{"compound": "melt-quenched amorphous Ta2O5-doped TiO2 (9.3 mol% Ta2O5)", "method": "r2SCAN+rVV10", "remark": "a learned potential made the glass", "harmonic lattice specific heat C_V at 100 K [J/(g K)]": 0.196, "harmonic lattice specific heat C_V at 150 K [J/(g K)]": 0.316, "harmonic lattice specific heat C_V at 200 K [J/(g K)]": 0.412, "harmonic lattice specific heat C_V at 250 K [J/(g K)]": 0.485, "harmonic lattice specific heat C_V at 300 K [J/(g K)]": 0.539, "harmonic lattice specific heat C_V at 400 K [J/(g K)]": 0.609}
{"compound": "amorphous Hf2Si2O5N2", "system": "interstitial C, mean over sites", "method": "HSE06", "remark": "this method missed its lab check in oxides; a learned potential made the glass", "unrelaxed charge transition level from E_VBM, -1 → -2 in the -1 geometry [eV]": 3.91, "vertical trap depth below the conduction band edge for q = -1 → -2 [eV]": 0.47, "unrelaxed charge transition level from E_VBM, -2 → -1 in the -2 geometry [eV]": 1.41, "vertical trap depth below the conduction band edge for q = -2 → -1 [eV]": 2.97}
{"compound": "melt-quenched amorphous Sc2O3-doped ZrO2 (3.1 mol% Sc2O3)", "method": "r2SCAN+rVV10", "remark": "a learned potential made the glass; this method failed its lab check; its conductivities tend to be low", "κ_AF(300 K) [W/(m K)]": 1.06, "thermal diffusivity at 300 K [mm²/s]": 0.417}
{"compound": "melt-quenched amorphous SiO2-B2O3-GeO2-Li2O (molar ratio 67.5:15.1:12:5.4)", "method": "r2SCAN+rVV10", "remark": "a learned potential made the glass", "Cahill–Pohl κ_min at 300 K [W/(m K)]": 0.94, "high-temperature k_min from the Cahill model [W/(m K)]": 1.0, "speed of sound (longitudinal) [km s⁻¹]": 4.98, "transverse acoustic velocity [km s⁻¹]": 2.96}